## amorphous In-Ga mixed oxide with a molar In-to-Ga ratio of 3:1, O atom (bonded to 1 In and 2 Ga; 3.29 Å from the defect) at an O vacancy holding one H (charge +1; as H on metal; the missing O was bonded to 3 In and 1 Ga; nearest metals In at 2.0 Å, In at 2.4 Å, Ga at 2.5 Å, In at 2.6 Å and In at 2.8 Å)
LAK on r2SCAN geometries results
remark: such values missed their lab check; a learned potential made the glass; includes a lasting rearrangement of the glass
¹⁷O QCC (C_Q): 5.43 MHz

## amorphous mixed oxide of indium, gallium and zinc in the atomic proportions 1:3:6, O atom (bonded to 2 Ga and 1 Zn; 3.15 Å from the defect) at an O vacancy holding two H (charge +2; as one H on metal and a hydroxyl; the missing O was bonded to 2 Ga and 1 Zn; nearest metals Ga at 1.8 Å, Ga at 1.9 Å, Zn at 2.6 Å, Zn at 3.2 Å and Ga at 3.4 Å)
HSE06 on r2SCAN geometries results
remark: such values missed their lab check; a learned potential made the glass
¹⁷O QCC (C_Q): 4.38 MHz

## amorphous Ga-Zn mixed oxide with a molar Ga-to-Zn ratio of 1:1, O atom (bonded to 1 Ga and 3 Zn; 3.28 Å from the defect) at an O vacancy (charge +2; the missing O was bonded to 1 Ga and 3 Zn; nearest metals Ga at 2.1 Å, Zn at 2.2 Å, Zn at 2.3 Å, Zn at 2.4 Å and Zn at 3.7 Å)
DFT-r2SCAN results
remark: such values missed their lab check; a learned potential made the glass; the sign means little, as η is near 1
¹⁷O QCC (C_Q): -1.35 MHz
electric field gradient asymmetry parameter: 0.98

## amorphous In-Ga mixed oxide with a molar In-to-Ga ratio of 1:2, O atom (bonded to 3 Ga; 3.68 Å from the defect) at an O vacancy (charge +2; the missing O was bonded to 3 Ga; nearest metals Ga at 1.9 Å, Ga at 2.2 Å, Ga at 2.6 Å, In at 2.8 Å and Ga at 3.1 Å)
LAK on r2SCAN geometries results
remark: such values missed their lab check; a learned potential made the glass; includes a lasting rearrangement of the glass
¹⁷O QCC (C_Q): 3.68 MHz

## amorphous In-Zn mixed oxide with a molar In-to-Zn ratio of 2:1, O atom (bonded to 2 In and 2 Zn; 3.63 Å from the defect) at an O vacancy holding two H (charge +2; as one H on metal and a hydroxyl; the missing O was bonded to 4 In; nearest metals In at 1.9 Å, In at 2.4 Å, In at 2.5 Å, In at 2.9 Å and Zn at 3.5 Å)
HSE06 on r2SCAN geometries results
remark: such values missed their lab check; a learned potential made the glass
¹⁷O QCC (C_Q): -1.48 MHz

## amorphous mixed oxide of indium, gallium and zinc in the atomic proportions 4:1:1, O atom (bonded to 1 In, 1 Ga and 1 Zn; 3.76 Å from the defect) at an O vacancy (charge +2; the missing O was bonded to 2 In, 1 Ga and 1 Zn; nearest metals Zn at 2.2 Å, Ga at 2.3 Å, In at 2.5 Å, In at 2.5 Å and Ga at 3.2 Å)
DFT-r2SCAN results
remark: such values missed their lab check; a learned potential made the glass; includes a lasting rearrangement of the glass
¹⁷O QCC (C_Q): 5.25 MHz
electric field gradient asymmetry parameter: 0.62

## amorphous mixed oxide of indium, gallium and zinc in the atomic proportions 2:3:1, O atom (bonded to 1 In and 2 Ga; 3.27 Å from the defect) at an O vacancy with one H 2.6 Å away (charge -1; as H on metal; the missing O was bonded to 3 In; the metals nearest to the vacant site are In at 1.5 Å, In at 2.0 Å, In at 2.3 Å, Ga at 3.1 Å and Zn at 3.2 Å)
DFT-r2SCAN results
remark: such values missed their lab check; a learned potential made the glass; metals trap two of the electrons, and in HSE06 such forms are almost never as stable as charge +1
¹⁷O QCC (C_Q): 4.55 MHz
electric field gradient asymmetry parameter: 0.61

## am-In2O3, O atom (of a hydroxyl; neighbours In at 2.19 Å (which has 5 O), In at 2.31 Å (6 O), In at 2.47 Å (5 O); H at 0.974 Å; 0.97 Å from the defect) at interstitial H (charge +1; as a hydroxyl; nearest metals In at 2.6 Å, In at 2.7 Å, In at 3.1 Å, In at 3.3 Å and In at 3.4 Å)
LAK on r2SCAN geometries results
remark: such values missed their lab check; a learned potential made the glass; includes a lasting rearrangement of the glass
¹⁷O QCC (C_Q): -6.12 MHz
electric field gradient asymmetry parameter: 0.53

## amorphous Ga-Zn oxide (Ga:Zn = 5:1), O atom (bonded to 3 Ga at 1.89 to 1.97 Å), defect-free, quenched sample 5
LAK on r2SCAN geometries results
remark: such values missed their lab check; a learned potential made the glass
¹⁷O QCC (C_Q): 5.21 MHz

## amorphous mixed oxide of indium, gallium and zinc in the atomic proportions 1:4:1, O atom (bonded to 1 In, 1 Ga and 1 Zn; to 1 In, 2 Ga and 1 Zn without the defect; 3.73 Å from the defect) at an O vacancy holding two H (charge 0; as two H on metals; the missing O was bonded to 2 Ga and 1 Zn; nearest metals Ga at 1.8 Å, Ga at 2.4 Å, Zn at 2.6 Å, Ga at 3.0 Å and Ga at 3.6 Å)
DFT-r2SCAN results
remark: such values missed their lab check; a learned potential made the glass; includes a lasting rearrangement of the glass
¹⁷O QCC (C_Q): 3.59 MHz
electric field gradient asymmetry parameter: 0.38

## amorphous In-Ga-Zn oxide (In:Ga:Zn = 2:1:2), O atom (bonded to 1 Ga and 3 Zn; 2.74 Å from the defect) at an O vacancy (charge 0; the missing O was bonded to 1 In, 1 Ga and 1 Zn; nearest metals Ga at 1.7 Å, Zn at 1.8 Å, Zn at 2.6 Å, In at 2.9 Å and Ga at 3.7 Å)
DFT-r2SCAN results
remark: such values missed their lab check; a learned potential made the glass
¹⁷O QCC (C_Q): -3.93 MHz
electric field gradient asymmetry parameter: 0.87

## amorphous In-Ga mixed oxide with a molar In-to-Ga ratio of 1:1, O atom (bonded to 1 In and 3 Ga; to 1 In and 2 Ga without the defect; 2.63 Å from the defect) at interstitial H (charge -1; as H on metal; nearest metals Ga at 1.7 Å, Ga at 2.0 Å, In at 3.1 Å, In at 3.1 Å and In at 3.3 Å)
LAK on r2SCAN geometries results
remark: such values missed their lab check; a learned potential made the glass; usually not the lowest form at this charge
¹⁷O QCC (C_Q): 1.94 MHz

## amorphous mixed oxide of indium, gallium and zinc in the atomic proportions 4:2:3, O atom (bonded to 3 In and 1 Zn; 3.06 Å from the defect) at an O vacancy holding two H (charge 0; as two H on metals; the missing O was bonded to 1 In, 1 Ga and 2 Zn; nearest metals Ga at 1.6 Å, Zn at 1.9 Å, In at 2.5 Å, Zn at 2.7 Å and Zn at 3.4 Å)
HSE06 on r2SCAN geometries results
remark: such values missed their lab check; a learned potential made the glass; the sign means little, as η is near 1
¹⁷O QCC (C_Q): -2.36 MHz

## amorphous In-Ga-Zn oxide (In:Ga:Zn = 1:2:1), O atom (bonded to 1 In and 2 Ga; 2.17 Å from the defect) at interstitial H (charge -1; as H on metal; nearest metals In at 1.7 Å, Ga at 2.5 Å, Ga at 3.1 Å, Ga at 3.1 Å and In at 3.2 Å)
LAK on r2SCAN geometries results
remark: such values missed their lab check; a learned potential made the glass; usually not the lowest form at this charge
¹⁷O QCC (C_Q): 5.76 MHz

## amorphous In-Ga-Zn oxide (In:Ga:Zn = 3:2:1), O atom (neighbours Ga at 1.80 Å (which has 4 O), In at 2.04 Å (5 O), In at 2.13 Å (4 O); 2.54 Å from the defect) at interstitial H (charge -1; as H on metal; nearest metals Zn at 1.8 Å, In at 1.9 Å, Ga at 2.6 Å, Ga at 3.0 Å and In at 3.0 Å)
HSE06 on r2SCAN geometries results
remark: such values missed their lab check; a learned potential made the glass; usually not the lowest form at this charge
¹⁷O QCC (C_Q): 4.97 MHz
electric field gradient asymmetry parameter: 0.38

## amorphous In-Ga oxide (In:Ga = 2:1), O atom (bonded to 4 In; to 3 In without the defect; 3.80 Å from the defect) at an O vacancy with one H 2.6 Å away (charge -1; as H on metal; the missing O was bonded to 3 In and 1 Ga; the metals nearest to the vacant site are In at 1.7 Å, Ga at 2.2 Å, In at 2.2 Å, Ga at 2.5 Å and Ga at 3.5 Å)
DFT-r2SCAN results
remark: such values missed their lab check; a learned potential made the glass; metals trap two of the electrons, and in HSE06 such forms are almost never as stable as charge +1
¹⁷O QCC (C_Q): 3.22 MHz
electric field gradient asymmetry parameter: 0.75

## amorphous Ga-Zn mixed oxide with a molar Ga-to-Zn ratio of 1:5, O atom (bonded to 1 Ga and 2 Zn; 3.14 Å from the defect) at an O vacancy holding one H (charge +1; as H on metal; the missing O was bonded to 1 Ga and 3 Zn; nearest metals Ga at 1.8 Å, Zn at 2.1 Å, Zn at 2.6 Å, Zn at 2.8 Å and Ga at 3.2 Å)
DFT-r2SCAN results
remark: such values missed their lab check; a learned potential made the glass
¹⁷O QCC (C_Q): 3.62 MHz
electric field gradient asymmetry parameter: 0.67

## amorphous In-Ga-Zn oxide (In:Ga:Zn = 5:1:6), O atom (bonded to 2 In and 2 Zn; 3.08 Å from the defect) at an O vacancy holding one H (charge +1; as H on metal; the missing O was bonded to 2 In and 2 Zn; nearest metals In at 1.8 Å, In at 2.1 Å, Zn at 2.4 Å, Zn at 2.7 Å and Zn at 2.9 Å)
DFT-r2SCAN results
remark: such values missed their lab check; a learned potential made the glass; includes a lasting rearrangement of the glass
¹⁷O QCC (C_Q): -2.41 MHz
electric field gradient asymmetry parameter: 0.79

## amorphous mixed oxide of indium, gallium and zinc in the atomic proportions 2:1:3, O atom (bonded to 1 In and 3 Zn; 3.38 Å from the defect) at an O vacancy holding one H (charge -1; as H on metal; the missing O was bonded to 1 In, 1 Ga and 1 Zn; nearest metals Zn at 1.7 Å, Ga at 1.7 Å, In at 2.3 Å, In at 2.8 Å and Zn at 3.2 Å)
LAK on r2SCAN geometries results
remark: such values missed their lab check; a learned potential made the glass; it may ionize in a larger cell; metals trap two of the electrons, and in HSE06 such forms are almost never as stable as charge +1
¹⁷O QCC (C_Q): -1.58 MHz

## amorphous In-Ga-Zn oxide (In:Ga:Zn = 1:1:2), O atom (bonded to 2 In and 2 Zn; 2.66 Å from the defect) at an O vacancy with one H 2.1 Å away (charge -1; as H on metal; the missing O was bonded to 1 Ga and 3 Zn; the metals nearest to the vacant site are Ga at 1.5 Å, Zn at 1.7 Å, Zn at 1.8 Å, Zn at 2.0 Å and Zn at 3.3 Å)
HSE06 on r2SCAN geometries results
remark: such values missed their lab check; a learned potential made the glass; it may ionize in a larger cell; metals trap two of the electrons, and in HSE06 such forms are almost never as stable as charge +1
¹⁷O QCC (C_Q): 1.67 MHz

## InGaZnO4 quenched into the amorphous state at 270 K ps⁻¹, O atom (bonded to 3 In and 1 Ga; 2.93 Å from the defect) at an O vacancy with one H 4.0 Å away (charge -1; as H on metal; the missing O was bonded to 2 In and 1 Ga; the metals nearest to the vacant site are Zn at 1.7 Å, In at 2.0 Å, In at 2.5 Å, Zn at 3.0 Å and Ga at 3.5 Å)
DFT-r2SCAN results
remark: such values missed their lab check; a learned potential made the glass; it may ionize in a larger cell; metals trap two of the electrons, and in HSE06 such forms are almost never as stable as charge +1
¹⁷O QCC (C_Q): -1.55 MHz
electric field gradient asymmetry parameter: 0.76

## amorphous mixed oxide of indium, gallium and zinc in the atomic proportions 3:1:1, O atom (bonded to 3 In; 2.84 Å from the defect) at an O vacancy with one H 2.9 Å away (charge -1; as H on metal; the missing O was bonded to 2 In, 1 Ga and 1 Zn; the metals nearest to the vacant site are In at 1.4 Å, Ga at 1.7 Å, In at 2.5 Å, Zn at 2.5 Å and In at 3.6 Å)
DFT-r2SCAN results
remark: such values missed their lab check; a learned potential made the glass; metals trap two of the electrons, and in HSE06 such forms are almost never as stable as charge +1
¹⁷O QCC (C_Q): 5.34 MHz
electric field gradient asymmetry parameter: 0.66

## amorphous In-Zn mixed oxide with a molar In-to-Zn ratio of 1:1, O atom (bonded to 1 In and 3 Zn; 2.93 Å from the defect) at an O vacancy holding one H (charge +1; as H on metal; the missing O was bonded to 1 In and 2 Zn; nearest metals Zn at 1.8 Å, Zn at 1.9 Å, In at 2.4 Å, In at 3.4 Å and Zn at 3.5 Å)
DFT-r2SCAN results
remark: such values missed their lab check; a learned potential made the glass
¹⁷O QCC (C_Q): -1.80 MHz
electric field gradient asymmetry parameter: 0.29

## amorphous mixed oxide of indium, gallium and zinc in the atomic proportions 3:1:2, O atom (bonded to 2 In, 1 Ga and 1 Zn; 2.67 Å from the defect) at interstitial H (charge -1; as H on metal; nearest metals In at 1.8 Å, Zn at 2.0 Å, Ga at 2.7 Å, In at 2.8 Å and Zn at 2.9 Å)
DFT-r2SCAN results
remark: such values missed their lab check; a learned potential made the glass; usually not the lowest form at this charge; includes a lasting rearrangement of the glass
¹⁷O QCC (C_Q): -3.23 MHz
electric field gradient asymmetry parameter: 0.87

## amorphous In-Zn mixed oxide with a molar In-to-Zn ratio of 1:5, O atom (bonded to 1 In and 3 Zn; to 1 In and 4 Zn without the defect; 2.87 Å from the defect) at an O vacancy holding one H (charge +1; as H on metal; the missing O was bonded to 1 In and 3 Zn; nearest metals Zn at 2.0 Å, Zn at 2.2 Å, In at 2.6 Å, Zn at 2.7 Å and Zn at 3.2 Å)
HSE06 on r2SCAN geometries results
remark: such values missed their lab check; a learned potential made the glass
¹⁷O QCC (C_Q): -4.48 MHz

## amorphous In-Zn oxide (In:Zn = 1:2), O atom (bonded to 3 In and 1 Zn at 2.00 to 2.17 Å), defect-free, quenched sample 7
r2SCAN with semicore states results
remark: such values missed their lab check; a learned potential made the glass
¹⁷O QCC (C_Q): 1.53 MHz

## amorphous mixed oxide of indium, gallium and zinc in the atomic proportions 5:1:3, O atom (bonded to 3 In and 1 Zn at 2.01 to 2.18 Å), non-defective cell, melt-quench realization 5
r2SCAN with semicore states results
remark: such values missed their lab check; a learned potential made the glass
¹⁷O QCC (C_Q): -1.77 MHz

## amorphous Ga2O3, O atom (bonded to 3 Ga at 1.80 to 1.89 Å), defect-free, quenched sample 7
LAK on r2SCAN geometries results
remark: such values missed their lab check; a learned potential made the glass
¹⁷O QCC (C_Q): 6.31 MHz

## amorphous In-Zn mixed oxide with a molar In-to-Zn ratio of 5:1, O atom (bonded to 3 In; 2.17 Å from the defect) at interstitial H (charge +1; as a hydroxyl; nearest metals Zn at 2.4 Å, In at 2.7 Å, In at 2.8 Å, In at 3.0 Å and In at 3.5 Å)
DFT-r2SCAN results
remark: such values missed their lab check; a learned potential made the glass
¹⁷O QCC (C_Q): 5.02 MHz
electric field gradient asymmetry parameter: 0.75

## amorphous In-Zn mixed oxide with a molar In-to-Zn ratio of 1:3, O atom (bonded to 1 In and 3 Zn; 3.13 Å from the defect) at an O vacancy (charge 0; the missing O was bonded to 1 In and 3 Zn; nearest metals Zn at 1.5 Å, Zn at 1.5 Å, In at 2.1 Å, Zn at 2.5 Å and Zn at 3.0 Å)
DFT-r2SCAN results
remark: such values missed their lab check; a learned potential made the glass; it may ionize in a larger cell
¹⁷O QCC (C_Q): 2.19 MHz
electric field gradient asymmetry parameter: 0.75

## amorphous In-Ga mixed oxide with a molar In-to-Ga ratio of 1:5, O atom (bonded to 2 In and 1 Ga; 2.61 Å from the defect) at an O vacancy holding one H (charge -1; as H on metal; the missing O was bonded to 1 In and 2 Ga; nearest metals Ga at 1.6 Å, In at 1.7 Å, Ga at 2.2 Å, Ga at 3.3 Å and In at 3.4 Å)
LAK on r2SCAN geometries results
remark: such values missed their lab check; a learned potential made the glass; metals trap two of the electrons, and in HSE06 such forms are almost never as stable as charge +1; includes a lasting rearrangement of the glass
¹⁷O QCC (C_Q): 4.27 MHz

## amorphous mixed oxide of indium, gallium and zinc in the atomic proportions 10:1:1, O atom (bonded to 3 In; 2.85 Å from the defect) at an O vacancy (charge +2; the missing O was bonded to 3 In and 1 Ga; nearest metals Ga at 2.0 Å, In at 2.3 Å, In at 2.4 Å, In at 2.9 Å and In at 3.5 Å)
HSE06 on r2SCAN geometries results
remark: such values missed their lab check; a learned potential made the glass; includes a lasting rearrangement of the glass
¹⁷O QCC (C_Q): 5.88 MHz